Simulation summary

## metathesis reaction MoF5 + BCl3 → MoClF4 + BCl2F in the gas phase
transition-state theory with Eckart tunneling on PBE0-D3(BJ)//ωB97X-D3(BJ) results
remark: not checked against measurements; overstated, as the saddle lies below the reactants
log₁₀[k∞(100 °C)/(cm³ molec⁻¹ s⁻¹)]: -13.9
log₁₀[k∞(200 °C)/(cm³ molec⁻¹ s⁻¹)]: -14.1
log₁₀[k∞(300 °C)/(cm³ molec⁻¹ s⁻¹)]: -14.2
log₁₀[k∞(400 °C)/(cm³ molec⁻¹ s⁻¹)]: -14.3

## interstitial H near the interface of orthorhombic Hf0.5Zr0.5O2(100) on amorphous Al2O3, 1.4 Å into the orthorhombic Hf0.5Zr0.5O2 from interface 1, bonded to 1 O + 1 Zr at charge +1, bonded to 2 Hf + 1 Zr at charge -2
hybrid DFT (HSE06) results
remark: one site in one model; the H stays a proton, with its electrons on the stack's own atoms; this method missed its lab check
effective U for charge state 0: -2.64 eV
effective U for charge state -1: 3.18 eV